First-principles data

* Ag2Al7 (P-31m): GGA-PBEsol phonon-limited resistivity at 300 K 7.2 μΩ cm